GGA-PBEsol predicts that AuIn2Ag2 (Fmm2) has a density of electronic states g(E) within roughly 0.4 eV on either side of the Fermi level of 0.281 states/eV per atom. RPBE gives Pt_Ni in Nb4NiSi (P4/mcc) (site fraction 1/4) a density of electronic states g(E) within roughly 0.4 eV on either side of the Fermi level of 0.852 states/eV per atom. r²SCAN+D3(BJ) gives TaWMoS6 (P3m1) a density of electronic states g(E) within roughly 0.4 eV on either side of the Fermi level of 0.229 states/eV per atom. GGA-PBE predicts that neutral Zr_Sc (site 3 of 5) in ScZr (P3m1) (40-site supercell) has a density of electronic states g(E) within roughly 0.4 eV on either side of the Fermi level of 1.369 states/eV per atom. MS2 predicts that YRe2SiC (Cmcm) has a density of electronic states g(E) within roughly 0.4 eV on either side of the Fermi level of 0.496 states/eV per atom. optB88-vdW predicts that P_N (next to 4 Mo and 2 W) in W2MoN3 (Amm2) (biaxial ε∥ = +1% in (001) ∥ {10-10}_hex of the parent lattice, 16.7% P-doped) has a density of electronic states g(E) within roughly 0.4 eV on either side of the Fermi level of 0.508 states/eV per atom. GGA-PBEsol gives SnGe (Imm2) (remark: doubtful: it relaxed to a cell whose proportions differ from the given one's by over 8%) a density of electronic states g(E) within roughly 0.4 eV on either side of the Fermi level of 0.102 states/eV per atom. GGA-PBE predicts that neutral V_N (next to 6 Hf) in Hf2Zr3N5 (C2/m) (30-site supercell) has a density of electronic states g(E) within roughly 0.4 eV on either side of the Fermi level of 0.345 states/eV per atom. GGA-PBE predicts that Hf5ZrN6 (P-3m1) has a density of electronic states g(E) within roughly 0.4 eV on either side of the Fermi level of 0.309 states/eV per atom. revTPSS gives MoAlGe (P3212) a density of electronic states g(E) within roughly 0.4 eV on either side of the Fermi level of 0.473 states/eV per atom. GGA-PBEsol predicts that Mo6SbS8 (R-3) has a density of electronic states g(E) within roughly 0.4 eV on either side of the Fermi level of 0.388 states/eV per atom. WC predicts that Ga_Si (site 2 of 6) in Si6C5Ge (Cm) (Ga doping level: 5.56%) has a density of electronic states g(E) within roughly 0.4 eV on either side of the Fermi level of 0.073 states/eV per atom.